* otherwise H-saturated Si(110) surface, band of the antisymmetric Ge-H stretch of GeH3 bonded to Ge (one mode per cell) at the reacting site after the step Ge2H6(g) → GeH3* + GeH3* (at two bonded surface atoms (bare Si and bare Ge)), cell area 1.3 nm²: GGA-PBEsol (remark: not checked against measurements; the product may have lower forms; rough, from few k-points) absolute IR intensity A per cell (E ∥ surface, both directions summed) 180 km/mol